Computed values

## I1 P1 Sr2 (Fd-3m)
HSEsol results
computed band gap: 2.00 eV

## Re1 Ta1 Te4 (Pmma)
r²SCAN+rVV10 results
formation energy: -0.25 eV per atom

## Ga1 V2 (I4/mcm)
DFT (PBE) results
net magnetic moment: 0.00 μB per atom

## B2 S2 V3 (P-3m1)
DFT (PBE) results
shear modulus: 158 GPa
Young's modulus: 376 GPa

## As1 La5 Ni1 Sn1 (Fmmm)
DFT (r2SCAN) results
formation energy: -0.78 eV per atom

## Ge2 Ni2 Pr1 (P4/nmm)
DFT (PBE) results
bulk modulus: 115 GPa

## Cs1 Nd1 O3 Zn1 (P63/mmc)
DFT (r2SCAN) results
formation energy: -2.33 eV per atom

## KMnF4 (P21/c)
r²SCAN+U results
remark: the magnetic order is undecided
largest atomic moment: 3.27 μB
magnetisation: 0.53 T
lead of parallel spins over the best other order: 0.0 meV per magnetic atom
measured: KMnF4 (phase not stated): ordered moment = 2.83 μB (for Mn, 1.5 K, neutron powder diffraction)

## Co1 Fe1 Mn1 O6 Ta1 (R3)
DFT (r2SCAN) results
computed band gap: 0.87 eV

## HfGeO4 (I41/a)
PBEsol, quasi-harmonic to first order results
thermal expansion along c at 300 K by PBEsol: 7.0 10⁻⁶/K

## Tl3BiTe3 (R3c)
r²SCAN+rVV10 results
bulk modulus: 29 GPa
shear modulus: 13 GPa
Young's modulus: 33 GPa

## LiMnFeO4 (Cc)
r²SCAN+U results
density: 4.45 g/cm³
energy above competing phases: 58 meV/atom

## Au2 Pd3 (C2/m)
r²SCAN+rVV10 results
formation energy: -0.08 eV per atom

## Sr4CuO5 (P21/m)
DFT (r2SCAN) results
formation energy: -2.46 eV per atom

## Cl8 S1 (P1)
rev-vdW-DF2 results
volume: 28.0 Å³ per atom

## Ge2 O7 Pd1 Sr2 (C2/c), compare: mixture
DFT (PBE) results
volume in PBE: 14.93 Å³ per atom
formation energy in PBE: -1.953 eV per atom

## InNbF6 (R-3)
DFT (r2SCAN) results
formation energy: -3.00 eV per atom

## B2 La1 Os2 (I4/mmm)
DFT (r2SCAN) results
density: 10.93 g/cm³
energy above competing phases: 86 meV/atom
cohesive energy: 6.94 eV/atom
states at Fermi level: 0.48 per eV per atom

## LiGaSi2O6 clinopyroxene (C2/c)
DFT (r2SCAN) results
computed least direct gap: 5.53 eV

## CsCrCl3 (C2/c)
PBEsol+DMFT at 600 K, paramagnetic results
paramagnet's largest lasting local moment along one axis by DMFT: 3.9 μB

## Cl6 Cs2 Th1 (P-3m1)
DD-r²SCANH with spin-orbit coupling results
computed band gap: 8.12 eV

## Fe1 Ge1 O5 V1 (C2/c)
r²SCAN+U results
formation energy: -2.00 eV per atom

## CrRuCl6 (R3)
r²SCAN+U results
net magnetic moment: 0.00 μB per atom

## F7 Mo2 (Cmcm)
r²SCAN+U results
largest atomic moment: 1.55 μB
magnetisation: 0.09 T
lead of parallel spins over the best other order: -36 meV per magnetic atom